First-principles data

hybrid DFT (HSE06) predicts that interstitial Zr in diamond cubic Si (Fd-3m) (charge 0, spin 1, about C3v symmetry, nucleus: Si with 4 Si at 2.33 to 2.35 Å, 4.54 Å from the atom with the most spin, mean of 6 alike) (remark: the ground state is unsure; not fully relaxed; the isotropic part lacks core polarization) has an isotropic ²⁹Si hyperfine coupling a of -9.01 MHz and an axial ²⁹Si hyperfine coupling b (A∥ = a + 2b) of -0.14 MHz.
hybrid DFT (HSE06) gives a Si-on-N antisite defect in beta-N4Si3 (charge +2, spin 1/2, on the N site with 3 Si at a mean 1.73 Å, about C1 symmetry, nucleus: Si with 3 N at 1.70 to 1.72 Å and 1 Si at 2.22 Å, 2.22 Å from the atom with the most spin) (remark: the isotropic part lacks core polarization) an isotropic ²⁹Si hyperfine coupling a of -19.8 MHz and an axial ²⁹Si hyperfine coupling b (A∥ = a + 2b) of -5.17 MHz.
PBEsol on HSE06 geometries gives a silicon–carbon divacancy in 4H-CSi (4H polytype, charge +1, spin 3/2, on the hexagonal site of C and the hexagonal site of Si, about C3v symmetry, nucleus: Si with 4 C at 1.85 to 1.89 Å, 1.85 Å from the atom with the most spin, mean of 3 alike) (remark: a state with opposed spins is lower; not HSE06's ground state; not a gapped ground state in this method; the isotropic part lacks core polarization) an isotropic ²⁹Si hyperfine coupling a of 8.05 MHz and an axial ²⁹Si hyperfine coupling b (A∥ = a + 2b) of 0.06 MHz.
r²SCAN on HSE06 geometries predicts that Ge incorporated on the Si sublattice complexed with C incorporated on the O sublattice in quartz (O2Si) (P3221) (charge -1, spin 1/2, about C1 symmetry, nucleus: Si with 3 O at 1.63 to 1.65 Å and 1 C at 1.76 Å, 1.76 Å from the atom with the most spin) (remark: the isotropic part lacks core polarization) has an isotropic ²⁹Si hyperfine coupling a of 46.1 MHz and an axial ²⁹Si hyperfine coupling b (A∥ = a + 2b) of -3.09 MHz.